Relaxed structures from a DFT study of the aqueous cleavage of the Si-O bond of Si(GeH3)3-OH (a cluster model of SiGe) by water (helped by H3PO4); 3 further explicit waters

They can include metastable forms and fragments. Learned potentials proposed many of the starting structures.

The reactants' complex (3 Ge, 21 H, 9 O, 1 P and 1 Si atoms, singlet), relaxed in B3LYP-D4 in a continuum of water:
35
pbc="F F F"
Ge -0.484 0.308 -3.854
Si -0.478 -1.009 -1.855
Ge -2.369 -0.398 -0.511
Ge -0.629 -3.339 -2.401
O 0.966 -0.708 -1.061
O -0.136 2.962 -0.791
O -0.036 2.212 1.677
P 1.122 1.199 1.99
O 1.379 1.315 3.517
O 0.814 -0.192 1.522
O 2.447 1.77 1.363
O 2.25 1.655 -1.258
O 0.06 -0.238 5.042
O -0.59 -1.949 3.057
H 0.85 0.16 -4.619
H -0.691 1.807 -3.543
H -1.626 -0.146 -4.789
H -2.378 1.105 -0.167
H -3.656 -0.709 -1.307
H -2.43 -1.196 0.808
H 0.548 -3.784 -3.297
H -1.941 -3.632 -3.159
H -0.607 -4.21 -1.126
H 2.469 1.754 0.353
H -0.125 -1.352 2.42
H 0.71 2.593 -1.134
H -0.134 2.487 0.696
H 0.852 0.682 4.146
H -0.83 2.509 -1.297
H 2.995 1.75 -1.869
H 1.893 0.737 -1.367
H 0.632 -0.685 5.685
H -0.247 -0.949 4.416
H 0.919 -0.58 -0.071
H -1.52 -1.927 2.784

The products' complex (3 Ge, 21 H, 9 O, 1 P and 1 Si atoms, singlet), relaxed in B3LYP-D4 in a continuum of water:
35
pbc="F F F"
Ge -3.509 -1.478 1.329
Si -1.842 -0.021 0.409
Ge -0.832 1.266 2.159
Ge -2.839 1.41 -1.236
O 1.185 2.103 -1.577
O 1.617 0.008 -3.218
O 3.978 -0.721 1.264
P 2.845 -0.503 0.204
O 3.315 -0.817 -1.172
O 1.676 -1.433 0.704
O 2.38 0.984 0.396
O -0.629 -0.932 -0.315
O 3.203 -0.158 3.693
O -0.839 -1.372 -2.941
H -4.148 -2.354 0.228
H -4.631 -0.656 1.999
H -2.903 -2.42 2.392
H -1.942 1.794 3.092
H 0.129 0.399 3.002
H -0.049 2.474 1.611
H -1.857 2.51 -1.699
H -3.259 0.6 -2.482
H -4.091 2.103 -0.66
H 1.869 1.426 -0.378
H -0.958 -2.287 -3.242
H 1.253 1.391 -2.27
H 3.703 -0.528 2.221
H 2.224 -0.386 -2.55
H 0.802 -0.535 -3.181
H 0.769 -1.251 0.287
H -0.713 -1.156 -1.282
H 2.27 0.109 3.635
H 3.204 -0.926 4.287
H 0.235 2.243 -1.438
H -1.615 -0.889 -3.271

An intermediate (3 Ge, 21 H, 9 O, 1 P and 1 Si atoms, singlet), relaxed in B3LYP-D4 in a continuum of water:
35
pbc="F F F"
Ge -2.134 0.002 0.632
Si 0.134 0.629 1.076
Ge 0.483 2.056 2.964
Ge 2.034 0.29 -0.341
O 0.443 -0.97 2.059
O -0.189 2.481 -0.036
O -0.836 1.185 -4.796
P -1.048 0.804 -3.243
O -2.582 0.317 -3.149
O -0.223 -0.385 -2.875
O -0.863 2.099 -2.51
O 2.767 -0.96 3.268
O 0.057 -3.171 0.805
O -0.454 -2.838 -1.817
H -2.944 1.188 0.078
H -2.249 -1.177 -0.348
H -2.773 -0.44 1.968
H 1.87 2.729 2.886
H -0.581 3.174 3
H 0.406 1.265 4.287
H 2.135 1.273 -1.519
H 2.079 -1.156 -0.87
H 3.289 0.483 0.547
H 1.327 -1.016 2.546
H -0.446 2.322 -1.002
H -0.895 3.039 0.33
H -0.873 0.419 -5.393
H -3.231 1.029 -3.279
H -0.399 -1.92 -2.19
H 2.728 -0.398 4.059
H 0.296 -1.858 1.564
H -0.128 -3.022 -0.164
H -0.732 -3.614 1.152
H 0.161 -3.363 -2.351
H 3.371 -0.497 2.665
